{"formula": "amorphous In-Ga-O with In:Ga = 1:2", "case": "In atom (with a share of the trapped electrons; neighbours O at 2.11, 2.14, 2.14 and 2.60 Å; nearest metal In at 2.75 Å; 3.91 Å from the defect) at an O vacancy holding one H (charge -1; as H on metal; the missing O was bonded to 4 Ga; nearest metals Ga at 1.7 Å, Ga at 2.0 Å, Ga at 2.2 Å, Ga at 2.2 Å and Ga at 3.3 Å)", "xc": "HSE06 on r2SCAN geometries", "remark": "such values missed their lab check, which had only other elements; a learned potential made the glass; it may ionize in a larger cell; metals trap two of the electrons, and in HSE06 such forms are almost never as stable as charge +1", "¹¹⁵In quadrupolar coupling constant C_Q [MHz]": -231, "asymmetry ηQ of the quadrupole coupling tensor": 0.67}
{"formula": "loss of H⁺ from the neutral complex [MoO2F2(H2O)2] to give [MoO2F2(OH)(H2O)]⁻ in water", "xc": "ωB97M-V/SMD//B3LYP-D4 with 12 explicit outer waters", "remark": "this method missed its lab check; the method's mean absolute error on like measurements is 1.6 log units", "−log Ka at 25 °C": 4.4, "standard Gibbs free energy change for the reaction at 25 °C [kJ/mol]": 24.9}
{"formula": "amorphous In-Ga-Zn-O (In:Ga:Zn = 5:1:6)", "case": "O atom (bonded to 1 In and 3 Zn; 3.49 Å from the defect) (the lower in shift of 2 such) at an O vacancy holding one H (charge -1; as H on metal; the missing O was bonded to 2 In and 2 Zn; nearest metals Zn at 1.8 Å, In at 2.0 Å, Zn at 2.3 Å, In at 2.7 Å and In at 3.7 Å)", "xc": "r2SCAN meta-GGA", "remark": "not checked against measurements; a learned potential made the glass; it may ionize in a larger cell; metals trap two of the electrons, and in HSE06 such forms are almost never as stable as charge +1; without the cell's charged background, about 0.2 eV higher per unit of positive charge; with the core hole its sign may differ", "initial-state O 1s core-level binding energy shift relative to the O average in the defect-free film [eV]": -0.08, "O 1s binding energy shift without final-state effects, relative to the same atom in the absence of the defect [eV]": -0.24}
{"formula": "gaseous InCl(NH3)", "case": "name: amminechloroindium", "xc": "ωB97M-V without VV10//ωB97X-D3(BJ)", "electric dipole moment [D]": 4.60}